Simulation summary

Formula  Space group  Case  Functional  Minimum optical phonon frequency ω_min at the Γ point (imaginary modes negative) [cm⁻¹]
Ga2AlAs3  Imm2, no. 44  +1% axial strain in the [010] direction  GFN1-xTB (tight binding)  61.15
WGe2  I4/mmm, no. 139  external pressure of 4.5 GPa  RPBE  170.1
Ge3Si  P3m1, no. 156  -1% axial strain in the [0001] direction  GFN1-xTB (tight binding)  52.93
AgCrS2  R3m  -2% biaxial strain in the (0001) plane  PET-OMat-S (machine-learned potential)  26.60